freestanding (111)-oriented ZrO2 thin film 10 cation layers thick, cut from the ferroelectric orthorhombic Pca2_1 phase, c-axis polarization, 46 Å² cell, 4 H2O added to each surface, 1 H⁺ relocated from the positively poled to the negatively poled surface by r2SCAN+rVV10 (remark: not checked against measurements) => mean bond length in cation layer 1 (counted from the polarization's positive face) 2.170 Å, mean bond length in cation layer 2 (counted from the polarization's positive face) 2.151 Å, mean bond length in cation layer 3 (counted from the polarization's positive face) 2.149 Å, mean bond length in cation layer 4 (counted from the polarization's positive face) 2.148 Å, mean bond length in cation layer 5 (counted from the polarization's positive face) 2.148 Å, mean bond length in cation layer 6 (counted from the polarization's positive face) 2.148 Å